Compound & Symmetry & Case & Method & Result \\
\hline
HfTi$_{2}$GeO$_{8}$ & No. 65 & at the lattice parameters of HfSn$_{2}$GeO$_{8}$ & r2SCAN meta-GGA & average nearest-neighbour interatomic distance 1.982 Å; average distance from the Ti site to its 6 nearest neighbors 2.018 Å \\
Zr$_{2}$PdZn$_{3}$In$_{2}$ & No. 115 & at the lattice parameters of Zr$_{2}$PdCu$_{3}$In$_{2}$ & r2SCAN meta-GGA & average nearest-neighbour interatomic distance 2.764 Å; average distance from the Zn site to its 8 nearest neighbors 2.790 Å \\
VPdSi & No. 186 & at the lattice parameters of VCoSi & r2SCAN meta-GGA & average nearest-neighbour interatomic distance 2.344 Å; average distance from the Pd site to its 7 nearest neighbors 2.410 Å \\
RbSrCO3F & P-6m2 & on the lattice of KSrCO3F & r2SCAN meta-GGA & average nearest-neighbour interatomic distance 1.831 Å; average distance from the Rb site to its 9 nearest neighbors 2.964 Å \\
InAl$_{2}$P$_{2}$As & No. 119 & at the lattice parameters of GaAl$_{2}$P$_{2}$As & r2SCAN meta-GGA & average nearest-neighbour interatomic distance 2.362 Å; average distance from the In site to its 4 nearest neighbors 2.475 Å \\
Pb$_{3}$Si$_{5}$ & No. 121 & at the lattice parameters of Sn$_{3}$Si$_{5}$ & r2SCAN meta-GGA & average nearest-neighbour interatomic distance 2.439 Å; average distance from the Pb site to its 4 nearest neighbors 2.616 Å \\
Cs2Ta2TeSSe4 & No. 1 & using the Cs2V2TeSSe4 cell parameters & DFT (PBEsol) & average nearest-neighbour interatomic distance 2.648 Å; average distance from the Ta site to its 5 nearest neighbors 2.522 Å \\
Ti$_{4}$Pt & No. 166 & at the lattice parameters of V$_{4}$Pt & r2SCAN meta-GGA & average nearest-neighbour interatomic distance 2.552 Å; average distance from the Ti site to its 14 nearest neighbors 2.767 Å \\
Sn$_{3}$S$_{2}$Te & No. 164 & at the lattice parameters of Pb$_{3}$S$_{2}$Te & r2SCAN meta-GGA & average nearest-neighbour interatomic distance 3.045 Å; average distance from the Sn site to its 6 nearest neighbors 3.082 Å \\
YPtSb (yttrium platinum antimonide) & No. 216 & -2.25% axial strain along [111] at fixed cross-section & r2SCAN meta-GGA & average nearest-neighbour interatomic distance 2.796 Å; smallest first-neighbour distance of yttrium 2.809 Å; longest Y–X distance (X = first-shell neighbor) 2.837 Å \\
ScRhTe & No. 216 & +2.25% (001) biaxial strain, out-of-plane dimension fixed & HSE06 hybrid DFT & average nearest-neighbour interatomic distance 2.749 Å; smallest first-neighbour distance of rhodium 2.749 Å; longest Rh–X distance (X = first-shell neighbor) 2.749 Å \\
Al$_{3}$Zr (zirconium trialuminide) & No. 123 & at the lattice parameters of Mg$_{3}$Zr & r2SCAN meta-GGA & average nearest-neighbour interatomic distance 3.119 Å; average distance from the Al site to its 12 nearest neighbors 3.162 Å \\
NiAu$_{3}$ & No. 123 & -4.5% (001) biaxial strain, out-of-plane dimension fixed & r2SCAN meta-GGA & average nearest-neighbour interatomic distance 2.623 Å; smallest first-neighbour distance of gold 2.566 Å; longest Au–X distance (X = first-shell neighbor) 2.838 Å \\
L10 VIr & P4/mmm & +5.4% shear strain between [110] and [001] & r2SCAN meta-GGA & average nearest-neighbour interatomic distance 2.585 Å; smallest first-neighbour distance of iridium 2.585 Å; longest Ir–X distance (X = first-shell neighbor) 2.738 Å \\
HfZrNiSi3 & No. 38 & using the HfTiNiSi3 cell parameters & r2SCAN meta-GGA & average nearest-neighbour interatomic distance 2.515 Å; average distance from the Zr site to its 10 nearest neighbors 2.683 Å \\
rutile MgF2 & P42/mnm & +3% shear strain between [001] and [110] & DFT (PBEsol) & average nearest-neighbour interatomic distance 1.983 Å; smallest first-neighbour distance of fluorine 1.983 Å; longest F–X distance (X = first-shell neighbor) 2.012 Å \\
La$_{2}$Tl$_{2}$SSe$_{3}$ & No. 156 & at the lattice parameters of Y$_{2}$Tl$_{2}$SSe$_{3}$ & r2SCAN meta-GGA & average nearest-neighbour interatomic distance 2.986 Å; average distance from the La site to its 6 nearest neighbors 2.925 Å \\
Hf$_{2}$PdIn & No. 123 & at the lattice parameters of Hf$_{2}$CuIn & r2SCAN meta-GGA & average nearest-neighbour interatomic distance 2.895 Å; average distance from the Pd site to its 12 nearest neighbors 2.926 Å \\
FeScF6 & R-3 & on the lattice of FeAuF6 & r2SCAN meta-GGA & average nearest-neighbour interatomic distance 1.946 Å; average distance from the Sc site to its 6 nearest neighbors 2.021 Å \\
CuInS$_{2}$ (copper indium sulfide) & No. 122 & at the lattice parameters of CuInSe$_{2}$ & r2SCAN meta-GGA & average nearest-neighbour interatomic distance 2.487 Å; average distance from the S site to its 4 nearest neighbors 2.519 Å \\
Nb2CSi & Pmm2 & on the lattice of W2CSi & r2SCAN meta-GGA & average nearest-neighbour interatomic distance 2.288 Å; mean first-shell distance at the Nb site 2.198 Å \\
B3 beryllium sulfide & - & -1.5% (111) biaxial strain, out-of-plane dimension fixed & r2SCAN meta-GGA & average nearest-neighbour interatomic distance 2.085 Å; smallest first-neighbour distance of sulfur 2.085 Å; longest S–X distance (X = first-shell neighbor) 2.101 Å \\
RbIn$_{2}$TlSe$_{4}$ & No. 187 & +2% (10-10) biaxial strain, out-of-plane dimension fixed & r2SCAN meta-GGA & average nearest-neighbour interatomic distance 2.946 Å; smallest first-neighbour distance of selenium 2.786 Å; longest Se–X distance (X = first-shell neighbor) 2.830 Å \\
Ag$_{3}$Cu & No. 139 & at the lattice parameters of Pd$_{3}$Cu & r2SCAN meta-GGA & average nearest-neighbour interatomic distance 2.698 Å; average distance from the Ag site to its 12 nearest neighbors 2.715 Å \\
Mg$_{3}$N$_{2}$ (magnesium nitride) & No. 194 & +3% (0001) biaxial strain, out-of-plane dimension fixed & r2SCAN meta-GGA & average nearest-neighbour interatomic distance 2.099 Å; smallest first-neighbour distance of nitrogen 2.054 Å; longest N–X distance (X = first-shell neighbor) 2.265 Å \\
Mg$_{3}$CdTeS$_{3}$ & No. 160 & +1% axial strain along [11-20] at fixed cross-section & r2SCAN meta-GGA & average nearest-neighbour interatomic distance 2.531 Å; smallest first-neighbour distance of magnesium 2.487 Å; longest Mg–X distance (X = first-shell neighbor) 2.726 Å \\
In2Al4P3As3 & P3m1 & +2% biaxial strain in the (0001) plane, other dimensions held & HSE06 hybrid DFT & average nearest-neighbour interatomic distance 2.457 Å; smallest first-neighbour distance of aluminum 2.373 Å; longest Al–X distance (X = first-shell neighbor) 2.509 Å \\
V$_{2}$GaC MAX phase & - & +3% (0001) biaxial strain, out-of-plane dimension fixed & r2SCAN meta-GGA & average nearest-neighbour interatomic distance 2.216 Å; smallest first-neighbour distance of gallium 2.742 Å; longest Ga–X distance (X = first-shell neighbor) 3.005 Å \\
HfTi$_{2}$V$_{6}$Mn$_{3}$ & No. 71 & -3.6% (001) biaxial strain, out-of-plane dimension fixed & r2SCAN meta-GGA & average nearest-neighbour interatomic distance 2.452 Å; smallest first-neighbour distance of titanium 2.493 Å; longest Ti–X distance (X = first-shell neighbor) 2.997 Å \\
RbSnP & R3m & on the lattice of KSnP & r2SCAN meta-GGA & average nearest-neighbour interatomic distance 2.837 Å; average distance from the Rb site to its 3 nearest neighbors 3.271 Å \\
Au$_{3}$InSnBi & No. 146 & +1.8% shear, axes [11-20] and [1-100] & r2SCAN meta-GGA & average nearest-neighbour interatomic distance 2.865 Å; smallest first-neighbour distance of indium 2.861 Å; longest In–X distance (X = first-shell neighbor) 3.171 Å \\
Ti4Mn & I4/m & on the lattice of Ti4Mo & r2SCAN meta-GGA & average nearest-neighbour interatomic distance 2.605 Å; average distance from the Mn site to its 8 nearest neighbors 2.605 Å \\